Within r2SCAN meta-GGA, the W_Al defect in Ir-Al compound IrAl [Pm-3m] is found to have a Bader charge of W of 1.12 e, a magnetic moment of W of 0.66 μB, a relaxation volume of 7.3 Å³, a shortest W-Ir distance of 2.62 Å and a shortest W-Al distance of 3.00 Å.
the gas-phase reaction ZnCl2(NCMe) → ZnCl2 + MeCN (NCMe: acetonitrile) was studied in a collision-limit estimate on r2SCAN-D4//PBE0-D3(BJ) (remark: not checked against measurements), where its log10 of an upper bound on the high-pressure rate constant in s⁻¹ (200 °C) equals 8.7, its log10 of an upper bound on the high-pressure rate constant in s⁻¹ (300 °C) equals 10.0 and its log10 of an upper bound on the high-pressure rate constant in s⁻¹ (400 °C) equals 10.8.
Within r2SCAN meta-GGA, CdSe [P63mc] (wurtzite structure, in tension along [2-1-10], other stresses relaxed) (remark: not checked against measurements) is found to have an engineering tensile strain at the peak stress of 22 %.
The band of the symmetric N-H stretch of weakly hydrogen-bonded NH2 bonded to Hf and Si (2 modes per cell) at the reacting site after the step N-H* + N-Hf(NH2)3* → (N)2Hf(NH2)2* + NH3 (earlier: HfCl4 binds at N-H and loses Cl as HCl, then NH3 replaces the grafted group's Cl with NH2, releasing HCl (three times)) on β-Si3N4(0001) with 6.0 NH2 and 6.0 NH per nm² (1.5 nm² cell) was studied in DFT (PBEsol) (remark: not checked against measurements; the product may have lower forms), where its infrared intensity (per cell, field normal to the surface) equals 9.5 km/mol.
Within r2SCAN ΔSCF, Ca on Al's site next to Hf on Al's site in alpha-Al2O3 [R-3c] (charge 0, atom: Ca with 6 O at 2.06 to 2.36 Å, part of the defect) (remark: such values missed their lab check, which had only other elements) is found to have a core-level Ca 2p binding-energy shift (relative to Ca on Al's site at charge -1) of 0.61 eV, an initial-state part of the Ca 2p shift (relative to Ca on Al's site at charge -1) of 0.67 eV and a final-state (screening) part of the Ca 2p shift (relative to Ca on Al's site at charge -1) of -0.06 eV.
the reaction Mo(CH2CHCH2)Cp(CO)2* → Mo(CH2CHCH2)Cp(CO)* + CO* on Mo(321) precovered with 10.8 H per nm² (surface cell area 1.67 nm²) was studied in optB88-vdW//rev-vdW-DF2 (remark: the same calculation in rev-vdW-DF2 missed its lab check on clean surfaces' barriers; the saddle has no imaginary mode on a rigid slab), where its energy of the transition state relative to the gas-phase reactant equals -2.22 eV and its energy of the transition state less that on the clean surface, both relative to the gas equals 2.50 eV.
The etch step (*Ge)(*Si)(*SiH)GeH + H2O2(g) → (*Si)(*SiH)GeH(OH) + *Ge(OH) (H2O2 breaking the Ge-Ge back bond) on Si0.5Ge0.5(100)-(2×1), with one H on each dimer atom (at the Ge that starts bonded to H at 1.54, Si at 2.40, Si at 2.46 and Ge at 2.44 Å, whose 2.44 Å bond breaks, 1.22 nm² cell) was studied in r2SCAN+rVV10 (remark: one random arrangement of the alloy), where its zero-point correction to the adsorption energy before reaction equals 0.03 eV and its zero-point correction to the reaction energy (from the separated reactants to the product) equals 0.04 eV.
Within HSE06 on r2SCAN geometries, a Zn atom (bonded to 4 O; to 5 O without the defect; 2.72 Å from the defect) at interstitial H (charge -1; as a hydroxyl; nearest metals In at 2.5 Å, In at 2.6 Å, Zn at 2.6 Å, Zn at 2.7 Å and Zn at 2.7 Å) in a-InGaZnO (In:Ga:Zn = 3:1:2) (remark: such values missed their lab check; a learned potential made the glass; metals trap two of the electrons, and in HSE06 such forms are almost never as stable as charge +1; includes a lasting rearrangement of the glass) is found to have a quadrupole coupling C_Q of ⁶⁷Zn of 18.0 MHz.
The etch step (*O)3SiF + HF(g) → (*O)2SiF2 + *OH (HF breaking the Si-O back bond; once the site has reacted with 1 HF) on bare siloxane-reconstructed α-quartz SiO₂(0001) (1.44 nm² surface cell) was studied in HSE06-D3(BJ)//r2SCAN+rVV10 (remark: r2SCAN+rVV10 missed its lab check on barriers), where its activation barrier (from the adsorbed state) equals 1.23 eV, its transition-state energy (relative to the separated reactants) equals 0.95 eV and its reverse barrier equals 0.68 eV.
SiF₄/Ta(110), clean surface (coverage 0.81 per nm², reacted: split into SiF3 (on Ta) and F (on Ta), 1 Si-F bond opened) was studied in vdW-DF2 (remark: the same calculation in r2SCAN+rVV10 missed its lab check; other products may be lower), where its reactive adsorption energy from the gas (negative if exothermic) equals -1.47 eV.
F_O-V_O in cubic scandium(III) oxide (charge -3, atom: O with 4 Sc at 2.04 to 2.41 Å, 5.5 Å from the defect) was studied in HSE06 ΔSCF on r2SCAN geometries (remark: such values missed their lab check), where its core-level O 1s binding-energy shift (relative to the perfect crystal) equals -1.01 eV.
Within r2SCAN+rVV10//rev-vdW-DF2, Cu(hfac)(cod) adsorbed on Al-terminated θ-CuAl2(001) precovered with 15.9 Al per nm² (1.83 nm² cell, cod: 1,5-cyclooctadiene, hfac: hexafluoroacetylacetonate) (remark: the same calculation in rev-vdW-DF2 missed its lab check on clean surfaces; the surface itself rearranges; a bond is so stretched that an adsorbate may be little more than its pieces; an adsorbed state may be short-lived; it may split as it lands; the clean surface was searched harder than the layer) is found to have a change in adsorption energy from the clean surface (positive if weaker) of 0.19 eV.
A periodically ordered alloy containing 1 O_Ge per 16 Ge lattice sites in germanium (Ge) [Fd-3m] (Ge₁₅O, Imm2, net charge 0, shear plane (111), shear direction [11-2], other σ_ij = 0) was studied in r2SCAN meta-GGA (remark: the cell distorts with no load, and only one orientation of that was followed; on a k-mesh that may miss the band edges), where its computed band gap (from the highest filled to the lowest empty level, so zero if the guest adds carriers, at 0% shear strain) equals 0.53 eV, its computed band gap (from the highest filled to the lowest empty level, so zero if the guest adds carriers, at 1.4% shear strain) equals 0.51 eV, its computed band gap (from the highest filled to the lowest empty level, so zero if the guest adds carriers, at 3.5% shear strain) equals 0.43 eV, its computed band gap (from the highest filled to the lowest empty level, so zero if the guest adds carriers, at 7% shear strain) equals 0.28 eV, its computed band gap (from the highest filled to the lowest empty level, so zero if the guest adds carriers, at 10.5% shear strain) equals 0.12 eV and its computed band gap (from the highest filled to the lowest empty level, so zero if the guest adds carriers, at 14% shear strain) equals 0.12 eV.
missing O atom near the interface of amorphous Al₂O₃ with amorphous SiO₂ (d = 3.2 Å from interface 2 into a-Al₂O₃, local coordination 3 × Al) was studied in TASK (remark: one site in one model; not converged with the cell's size; an unsure charge correction; a lower structure may be missing; the same calculation in HSE06 missed its lab check), where its effective correlation energy U (charge +1) equals -0.79 eV.
Within ωB97X-D3(BJ), the reactant-side complex (gas-phase protolysis, IrClF₅ + HCl → IrCl₂F₄ + HF) (spin multiplicity 4) is found to have a H-F distance (bond that the reaction forms) of 1.07 Å and a H-F Mayer bond order (bond that the reaction forms) of 0.57.
Within TASK, a V_O–2H complex near the Al₂O₃/4H-SiC(0001) interface (0.8 Å into a-Al₂O₃ from interface 1, Al₂O₃/4H-SiC(0001) (Si face)) (remark: one site in one model; a metastable level in HSE06; the passivant doesn't stay bonded at the defect; the same calculation in HSE06 missed its lab check) is found to have a transition level above valence band of 4H-SiC (+4/+3) of 0.39 eV.
Within r2SCAN meta-GGA, a Ga atom (bonded to 4 O; 1.73 Å from the defect) at an O vacancy (charge +2; the missing O was bonded to 1 In and 2 Ga; nearest metals Ga at 1.7 Å, Ga at 2.0 Å, In at 2.5 Å, Ga at 3.0 Å and Ga at 3.0 Å) in a-InGaO (In:Ga = 1:2) (remark: not checked against measurements; a learned potential made the glass; without the cell's charged background, about 0.2 eV higher per unit of positive charge; with the core hole its sign may differ) is found to have an initial-state Ga 1s binding-energy shift (relative to its element's mean in the defect-free film) of 0.45 eV and an initial-state Ga 1s binding-energy shift (relative to the same atom without the defect) of 0.41 eV.
the gas-phase abstraction Ru(EtCp)(dmpd) + F → Ru(cyclo[C(CHCH3)CHCHCHCH])(dmpd) + HF (dmpd: 2,4-dimethylpentadienyl) was studied in PBE0-D3(BJ)//ωB97X-D3(BJ) (remark: the same calculation in ωB97M-V missed its lab check on transition metals' reaction enthalpies), where its reaction enthalpy at 298 K equals -188.9 kJ/mol.
O_P-Si_In in cubic indium(III) phosphide [F-43m] (charge +2, Cs symmetry, atom: the defect's Si, with 1 O and 3 P as neighbours) was studied in r2SCAN meta-GGA (remark: the defect has a further local mode, which wasn't calculated), where its single-atom (Einstein) wavenumber (stiffest axis, with all other atoms held) equals 569 cm-1, its single-atom (Einstein) wavenumber (middle axis, with all other atoms held) equals 354 cm-1 and its single-atom (Einstein) wavenumber (softest axis, with all other atoms held) equals 324 cm-1.
Li_Ga-V_O in β-gallia (charge state -1, S = 1/2, at the O site coordinated by 3 Ga (mean bond length 1.91 Å) and the Ga site coordinated by 6 O (mean bond length 2.00 Å), approximately C1 symmetry) was studied in PBEsol on HSE06 geometries (remark: this charge is never the stable one), where its net spin on all the Ga atoms equals 0.57 electrons, its net spin on all the Li atoms equals 0.03 electrons and its net spin on all the O atoms equals 0.40 electrons.
O diffusion into the Ni/Si-terminated NiSi(010) surface (axis order b < a < c, weakest-bound atom of the adsorbed O layer, 10.4 nm⁻² or 6 per cell, with the others on the surface, most stable site (depth ≤ 2.15 Å) to most stable site (depth 2.15–4.3 Å)) was studied in BEEF-vdW on rescaled rev-vdW-DF2 geometries (remark: not checked against measurements; a whole plane shifted sideways, so it may depend on the slab's size; metastable, as a structure with another adatom moved lies lower), where its overall barrier (without zero-point energy) equals 2.12 eV.
Within harmonic transition-state theory on r2SCAN+rVV10//rev-vdW-DF2, the reaction Ru(cyclo[C(CHCH3)CHCHCHCH])* → Ru* + cyclo[C(CHCH3)CHCHCHCH]* on Ru(10-11) (remark: the same calculation in rev-vdW-DF2 missed its lab check on barriers; an adsorbate's ring lies on the surface, and has nearly left its metal) is found to have a log10 of the forward rate constant in s⁻¹ (200 °C) of 10.3, a log10 of the forward rate constant in s⁻¹ (300 °C) of 10.7 and a log10 of the forward rate constant in s⁻¹ (400 °C) of 11.1.
Within r2SCAN+rVV10 on rescaled PBEsol geometries, cleavage along a (100) plane doped with Al at Fe sites in elemental iron (Fe) [Im-3m] (Al areal density 3.22 nm⁻², i.e. 1 per 4 in-plane primitive cells, uncharged cell, interlayer spacing 1.39 Å at the cut) (remark: not checked against measurements) is found to have a peak traction (in rigid separation, estimated at PBEsol's peak opening) of 31.1 GPa.
the pre-reactive complex of HN(CH₃)₂ and Pt(acac)2 on the gas-phase protolysis path eliminating acacH to give Pt(N(CH₃)₂)(acac) (singlet; Hacac: acetylacetone (enol), acac: acetylacetonate) was studied in ωB97X-D3(BJ), where its entropy at 298 K and 1 bar relative to the separated reactants equals -154.0 J/(mol K) and its total Hirshfeld charge on the first reactant's atoms equals -0.22 e.
Within r2SCAN+rVV10, the ligand transfer F* + SiHCl(CH3)2 → Cl* + SiHF(CH3)2, which hands Cl to a top Pb atom (originally bonded to 7 F) on β-PbF2(111) (1.35 nm² cell) (remark: not checked against measurements) is found to have an energy of the most strongly bound state found (relative to the separated reactants) of -1.47 eV.
the aqueous oxidation of the Ge-Ge bond of Ge(OGeH3)(GeH3)2-GeH3 (a cluster model of germanium under its native oxide) by HO2⁻ (3 extra explicit H2O, [etchant] = 1 M, multistep oxidation pathway) was studied in ωB97M-V/C-PCM//B3LYP-D4 (remark: this method missed its lab check; the change with temperature is unreliable; ωB97M-V's barriers for Ge and SiGe are far above those from measured etch rates), where its log10 of the Eyring rate per bond in s⁻¹ (80 °C, 1 mol/L of etchant) equals 0.8.
Within r2SCAN ΔSCF on r2SCAN+rVV10 geometries, a Cl atom (in Cl4Ta; bonded to Ta; one of 2 alike) of reacted TaCl5 (split into Cl4Ta (on In and O) and Cl (on In)) on clean (111) facet of bixbyite-structured In₂O₃ (surface concentration Γ = 0.56 nm⁻²) (remark: its lab check passed, but had no case like this; other products may be lower) is found to have a core-level Cl 2p3/2 binding energy (from the vacuum level of the adsorbate-free surface, calibrated to one measured line) of 203.83 eV.
Within HSE06 hybrid DFT, Cr hopping between interstitial positions in rhombohedral lanthanum aluminum oxide (path: the lowest for long-range travel, charge +2) (remark: rough, as the host's stress is far from linear; a rival form or path lies close; the supercell may bias an open shell's anisotropy; not checked against measurements) is found to have a lowest principal value of the saddle's elastic dipole less the ground state's orientation average (positive if it expands the crystal) of -10.0 eV, a middle principal value of the saddle's elastic dipole less the ground state's orientation average (positive if it expands the crystal) of -6.4 eV and a highest principal value of the saddle's elastic dipole less the ground state's orientation average (positive if it expands the crystal) of 32.8 eV.
Within DD-PBE0 on HSE06 geometries, S_C-Oᵢ in 4H-carborundum [P6₃mc] (4H polytype, charge +1, spin 1/2, on the quasi-cubic site of C, about C1 symmetry, nucleus: Si with 4 C at 1.81 to 1.89 Å, 1.81 Å from the atom with the most spin) (remark: this charge is never the stable one; the isotropic part lacks core polarization) is found to have an isotropic ²⁹Si hyperfine coupling a of 27.4 MHz and an axial ²⁹Si hyperfine coupling b (A∥ = a + 2b) of -1.16 MHz.
an H-occupied O vacancy in amorphous In-Al oxide with In:Al = 2:1 (mean over sites, E_F = E_CBM, vs. ½O₂ and ½H₂) was studied in HISS (remark: a learned potential made the glass; not checked against measurements), where its formation energy (charge +1) equals 3.74 eV.
Within BEEF-vdW on rev-vdW-DF2 geometries, an ordered monolayer of the thiol C18H38S (R-SH → RS* + ½ H2, R = octadecyl) on clean Cu(110) single-crystal surface (remark: this kind of calculation missed its lab check; without the metal adatoms that real thiolates bind) is found to have a packing density with the lowest energy per molecule (out of 3.72, 4.46 and 5.58) of 3.72 molecules/nm².
An In atom (bonded to 5 O; 3.88 Å from the defect) at an O vacancy (charge 0; the missing O was bonded to 4 In; nearest metals In at 1.7 Å, In at 2.4 Å, In at 2.5 Å, In at 2.8 Å and Zn at 3.7 Å) in a-InZnO (In:Zn = 2:1) was studied in r2SCAN meta-GGA (remark: not checked against measurements; a learned potential made the glass; includes a lasting rearrangement of the glass; with the core hole its sign may differ), where its initial-state In 1s binding-energy shift (relative to its element's mean in the defect-free film) equals 0.50 eV and its initial-state In 1s binding-energy shift (relative to the same atom without the defect) equals 0.13 eV.